Relaxed structures from a DFT study of Ir(EtCp) adsorbed on Ir(100)

They can include metastable forms and reference structures, such as a clean host or a free molecule. Learned potentials proposed many of the starting structures, and made any amorphous part.

A slab (C7H9Ir81), relaxed in rev-vdW-DF2 with the first 48 atoms held:
97
Lattice="10.9144 0 0 0 10.9144 0 0 0 27.5" pbc="T T F"
Ir 0 0 6
Ir 2.729 0 6
Ir 5.457 0 6
Ir 8.186 0 6
Ir 0 2.729 6
Ir 2.729 2.729 6
Ir 5.457 2.729 6
Ir 8.186 2.729 6
Ir 0 5.457 6
Ir 2.729 5.457 6
Ir 5.457 5.457 6
Ir 8.186 5.457 6
Ir 0 8.186 6
Ir 2.729 8.186 6
Ir 5.457 8.186 6
Ir 8.186 8.186 6
Ir 1.364 1.364 7.929
Ir 4.093 1.364 7.929
Ir 6.822 1.364 7.929
Ir 9.55 1.364 7.929
Ir 1.364 4.093 7.929
Ir 4.093 4.093 7.929
Ir 6.822 4.093 7.929
Ir 9.55 4.093 7.929
Ir 1.364 6.822 7.929
Ir 4.093 6.822 7.929
Ir 6.822 6.822 7.929
Ir 9.55 6.822 7.929
Ir 1.364 9.55 7.929
Ir 4.093 9.55 7.929
Ir 6.822 9.55 7.929
Ir 9.55 9.55 7.929
Ir 0 0 9.859
Ir 2.729 0 9.859
Ir 5.457 0 9.859
Ir 8.186 0 9.859
Ir 0 2.729 9.859
Ir 2.729 2.729 9.859
Ir 5.457 2.729 9.859
Ir 8.186 2.729 9.859
Ir 0 5.457 9.859
Ir 2.729 5.457 9.859
Ir 5.457 5.457 9.859
Ir 8.186 5.457 9.859
Ir 0 8.186 9.859
Ir 2.729 8.186 9.859
Ir 5.457 8.186 9.859
Ir 8.186 8.186 9.859
Ir 1.363 1.364 11.819
Ir 4.093 1.364 11.826
Ir 6.822 1.364 11.819
Ir 9.55 1.364 11.817
Ir 1.357 4.086 11.806
Ir 4.09 4.1 11.828
Ir 6.829 4.086 11.805
Ir 9.55 4.093 11.819
Ir 1.372 6.821 11.83
Ir 4.093 6.822 11.817
Ir 6.816 6.822 11.828
Ir 9.552 6.822 11.827
Ir 4.092 9.543 11.829
Ir 1.357 9.557 11.807
Ir 6.828 9.557 11.807
Ir 9.55 9.551 11.819
Ir 0 0.001 13.641
Ir 8.186 0.001 13.641
Ir 0 2.728 13.64
Ir 2.723 2.732 13.637
Ir 5.46 2.731 13.636
Ir 8.187 2.729 13.639
Ir 0.004 5.452 13.638
Ir 8.181 5.452 13.638
Ir 0.004 8.19 13.637
Ir 8.183 8.19 13.637
Ir 2.724 10.912 13.637
Ir 5.462 10.911 13.637
Ir 2.726 5.45 13.696
Ir 5.466 5.452 13.683
Ir 2.722 8.192 13.692
Ir 5.468 8.195 13.689
Ir 4.087 6.825 15.441
H 5.509 3.476 16.289
H 7.058 5.466 16.646
H 6.102 8.099 17.212
H 3.573 9.078 17.227
H 6.917 3.077 17.29
C 5.997 3.677 17.26
H 3.357 4.692 17.346
C 3.744 5.707 17.338
C 5.135 6.074 17.331
C 2.947 6.908 17.31
H 1.862 6.957 17.312
C 5.19 7.509 17.272
C 3.852 8.029 17.271
C 6.321 5.159 17.41
H 5.329 3.32 18.058
H 6.808 5.337 18.387

A slab (C7H9Ir81), relaxed in rev-vdW-DF2 with the first 48 atoms held:
97
Lattice="10.9144 0 0 0 10.9144 0 0 0 27.5" pbc="T T F"
Ir 0 0 6
Ir 2.729 0 6
Ir 5.457 0 6
Ir 8.186 0 6
Ir 0 2.729 6
Ir 2.729 2.729 6
Ir 5.457 2.729 6
Ir 8.186 2.729 6
Ir 0 5.457 6
Ir 2.729 5.457 6
Ir 5.457 5.457 6
Ir 8.186 5.457 6
Ir 0 8.186 6
Ir 2.729 8.186 6
Ir 5.457 8.186 6
Ir 8.186 8.186 6
Ir 1.364 1.364 7.929
Ir 4.093 1.364 7.929
Ir 6.822 1.364 7.929
Ir 9.55 1.364 7.929
Ir 1.364 4.093 7.929
Ir 4.093 4.093 7.929
Ir 6.822 4.093 7.929
Ir 9.55 4.093 7.929
Ir 1.364 6.822 7.929
Ir 4.093 6.822 7.929
Ir 6.822 6.822 7.929
Ir 9.55 6.822 7.929
Ir 1.364 9.55 7.929
Ir 4.093 9.55 7.929
Ir 6.822 9.55 7.929
Ir 9.55 9.55 7.929
Ir 0 0 9.859
Ir 2.729 0 9.859
Ir 5.457 0 9.859
Ir 8.186 0 9.859
Ir 0 2.729 9.859
Ir 2.729 2.729 9.859
Ir 5.457 2.729 9.859
Ir 8.186 2.729 9.859
Ir 0 5.457 9.859
Ir 2.729 5.457 9.859
Ir 5.457 5.457 9.859
Ir 8.186 5.457 9.859
Ir 0 8.186 9.859
Ir 2.729 8.186 9.859
Ir 5.457 8.186 9.859
Ir 8.186 8.186 9.859
Ir 1.365 1.364 11.819
Ir 4.092 1.364 11.817
Ir 6.821 1.364 11.82
Ir 9.55 1.363 11.827
Ir 1.371 4.086 11.807
Ir 4.093 4.092 11.819
Ir 6.814 4.086 11.805
Ir 9.55 4.098 11.828
Ir 1.357 6.823 11.829
Ir 4.093 6.822 11.826
Ir 6.828 6.824 11.828
Ir 9.55 6.821 11.817
Ir 9.55 9.543 11.83
Ir 1.371 9.558 11.807
Ir 4.093 9.551 11.819
Ir 6.814 9.558 11.806
Ir 2.729 0 13.641
Ir 5.457 0 13.64
Ir 0.004 2.732 13.637
Ir 2.729 2.729 13.641
Ir 5.458 2.728 13.639
Ir 8.181 2.733 13.638
Ir 2.725 5.453 13.637
Ir 5.46 5.454 13.637
Ir 2.726 8.19 13.637
Ir 5.46 8.191 13.636
Ir 0.004 10.911 13.637
Ir 8.181 10.91 13.638
Ir 0.008 5.447 13.69
Ir 8.181 5.449 13.684
Ir 0.007 8.193 13.692
Ir 8.178 8.19 13.695
Ir 9.556 6.831 15.442
H 6.156 5.535 16.293
H 8.089 3.922 16.686
H 10.752 4.792 17.236
H 0.906 7.286 17.224
H 5.703 4.16 17.317
C 6.336 5.057 17.273
C 10.194 5.725 17.284
C 8.762 5.832 17.343
C 10.762 7.044 17.269
C 8.446 7.235 17.334
H 7.444 7.658 17.336
C 9.673 7.988 17.298
H 9.76 9.071 17.287
C 7.805 4.681 17.436
H 6 5.75 18.06
H 7.961 4.205 18.422

A slab (C7H9Ir81), relaxed in rev-vdW-DF2 with the first 48 atoms held:
97
Lattice="10.9144 0 0 0 10.9144 0 0 0 27.5" pbc="T T F"
Ir 0 0 6
Ir 2.729 0 6
Ir 5.457 0 6
Ir 8.186 0 6
Ir 0 2.729 6
Ir 2.729 2.729 6
Ir 5.457 2.729 6
Ir 8.186 2.729 6
Ir 0 5.457 6
Ir 2.729 5.457 6
Ir 5.457 5.457 6
Ir 8.186 5.457 6
Ir 0 8.186 6
Ir 2.729 8.186 6
Ir 5.457 8.186 6
Ir 8.186 8.186 6
Ir 1.364 1.364 7.929
Ir 4.093 1.364 7.929
Ir 6.822 1.364 7.929
Ir 9.55 1.364 7.929
Ir 1.364 4.093 7.929
Ir 4.093 4.093 7.929
Ir 6.822 4.093 7.929
Ir 9.55 4.093 7.929
Ir 1.364 6.822 7.929
Ir 4.093 6.822 7.929
Ir 6.822 6.822 7.929
Ir 9.55 6.822 7.929
Ir 1.364 9.55 7.929
Ir 4.093 9.55 7.929
Ir 6.822 9.55 7.929
Ir 9.55 9.55 7.929
Ir 0 0 9.859
Ir 2.729 0 9.859
Ir 5.457 0 9.859
Ir 8.186 0 9.859
Ir 0 2.729 9.859
Ir 2.729 2.729 9.859
Ir 5.457 2.729 9.859
Ir 8.186 2.729 9.859
Ir 0 5.457 9.859
Ir 2.729 5.457 9.859
Ir 5.457 5.457 9.859
Ir 8.186 5.457 9.859
Ir 0 8.186 9.859
Ir 2.729 8.186 9.859
Ir 5.457 8.186 9.859
Ir 8.186 8.186 9.859
Ir 1.364 1.358 11.828
Ir 4.101 1.372 11.806
Ir 6.822 1.365 11.819
Ir 9.543 1.371 11.807
Ir 1.364 4.093 11.827
Ir 4.094 4.093 11.819
Ir 6.822 4.093 11.818
Ir 9.55 4.093 11.82
Ir 1.364 6.828 11.828
Ir 4.101 6.814 11.805
Ir 6.822 6.821 11.819
Ir 9.543 6.814 11.806
Ir 4.086 9.55 11.828
Ir 9.557 9.55 11.831
Ir 1.363 9.55 11.818
Ir 6.822 9.55 11.826
Ir 5.453 0.005 13.637
Ir 8.188 0.004 13.638
Ir 2.733 2.725 13.636
Ir 5.457 2.729 13.641
Ir 8.186 2.728 13.641
Ir 10.91 2.725 13.637
Ir 2.733 5.461 13.636
Ir 5.457 5.457 13.64
Ir 8.185 5.457 13.641
Ir 10.91 5.461 13.637
Ir 5.454 8.18 13.636
Ir 8.188 8.181 13.638
Ir 2.736 0.01 13.689
Ir 10.906 0.007 13.692
Ir 2.735 8.176 13.688
Ir 10.906 8.18 13.692
Ir 1.388 9.546 15.44
H 4.466 8.514 16.728
H 4.558 10.274 16.732
H 2.007 7.323 17.247
H 10.528 0.084 17.332
H 2.228 0.793 17.25
H 10.389 8.296 17.328
C 1.726 8.373 17.28
C 0.386 8.887 17.336
C 4.141 9.413 17.279
C 2.648 9.489 17.252
C 0.46 10.317 17.34
C 1.844 10.69 17.286
H 5.781 9.308 18.703
C 4.684 9.38 18.714
H 4.292 8.513 19.267
H 4.406 10.289 19.266

A slab (C7H9Ir81), relaxed in rev-vdW-DF2 with the first 48 atoms held:
97
Lattice="10.9144 0 0 0 10.9144 0 0 0 27.5" pbc="T T F"
Ir 0 0 6
Ir 2.729 0 6
Ir 5.457 0 6
Ir 8.186 0 6
Ir 0 2.729 6
Ir 2.729 2.729 6
Ir 5.457 2.729 6
Ir 8.186 2.729 6
Ir 0 5.457 6
Ir 2.729 5.457 6
Ir 5.457 5.457 6
Ir 8.186 5.457 6
Ir 0 8.186 6
Ir 2.729 8.186 6
Ir 5.457 8.186 6
Ir 8.186 8.186 6
Ir 1.364 1.364 7.929
Ir 4.093 1.364 7.929
Ir 6.822 1.364 7.929
Ir 9.55 1.364 7.929
Ir 1.364 4.093 7.929
Ir 4.093 4.093 7.929
Ir 6.822 4.093 7.929
Ir 9.55 4.093 7.929
Ir 1.364 6.822 7.929
Ir 4.093 6.822 7.929
Ir 6.822 6.822 7.929
Ir 9.55 6.822 7.929
Ir 1.364 9.55 7.929
Ir 4.093 9.55 7.929
Ir 6.822 9.55 7.929
Ir 9.55 9.55 7.929
Ir 0 0 9.859
Ir 2.729 0 9.859
Ir 5.457 0 9.859
Ir 8.186 0 9.859
Ir 0 2.729 9.859
Ir 2.729 2.729 9.859
Ir 5.457 2.729 9.859
Ir 8.186 2.729 9.859
Ir 0 5.457 9.859
Ir 2.729 5.457 9.859
Ir 5.457 5.457 9.859
Ir 8.186 5.457 9.859
Ir 0 8.186 9.859
Ir 2.729 8.186 9.859
Ir 5.457 8.186 9.859
Ir 8.186 8.186 9.859
Ir 1.372 1.371 11.806
Ir 4.093 1.365 11.82
Ir 6.815 1.371 11.807
Ir 9.551 1.357 11.831
Ir 1.365 4.093 11.819
Ir 4.093 4.092 11.818
Ir 6.821 4.093 11.819
Ir 9.55 4.093 11.826
Ir 1.372 6.814 11.805
Ir 4.093 6.821 11.819
Ir 6.814 6.814 11.805
Ir 9.551 6.828 11.828
Ir 1.358 9.551 11.828
Ir 4.093 9.55 11.827
Ir 6.827 9.551 11.828
Ir 9.549 9.551 11.818
Ir 2.724 0.004 13.638
Ir 5.461 0.004 13.637
Ir 0.005 2.726 13.638
Ir 2.729 2.729 13.641
Ir 5.457 2.729 13.641
Ir 8.181 2.726 13.638
Ir 0.006 5.461 13.636
Ir 2.729 5.457 13.64
Ir 5.457 5.457 13.641
Ir 8.181 5.461 13.637
Ir 2.725 8.181 13.636
Ir 5.46 8.181 13.636
Ir 0.005 0.007 13.693
Ir 8.178 0.008 13.692
Ir 0.01 8.18 13.688
Ir 8.174 8.178 13.689
Ir 9.556 9.528 15.44
H 9.034 6.309 16.706
H 10.784 6.518 16.735
C 9.679 8.264 17.25
H 7.438 8.521 17.232
H 7.951 0.264 17.326
H 10.637 0.602 17.341
C 9.857 6.779 17.271
C 8.424 8.979 17.279
H 0.88 9.059 17.262
C 10.726 9.263 17.286
C 8.694 10.384 17.337
C 10.115 10.564 17.339
H 10.031 5.138 18.687
C 9.899 6.229 18.703
H 8.967 6.453 19.243
H 10.733 6.665 19.272
